formula & space group & system & functional & remark & result \\
\hline
PbHg5S6 & Pm & - & DFT-r2SCAN & doubtful & orientationally averaged effective hole mass (harmonic average) 1.348 m0 \\
InGaAlP$_3$ & Imm2 & +3% (001) biaxial strain & DFT-PBE & - & orientationally averaged effective hole mass (harmonic average) 0.268 m0; E(ε) − E(0) 13.59 meV per atom; mean in-plane stress (negative in compression) 3.072 GPa \\
CdI2-type stannic selenide & - & under +1.8% shear between [1$\bar{1}$00] and [0001] & DFT (LDA) & doubtful & orientationally averaged effective hole mass (harmonic average) 0.958 m0 \\
LuGa$_2$AlS$_6$ & R3 & - & DFT (LDA) & - & orientationally averaged effective hole mass (harmonic average) 0.907 m0 \\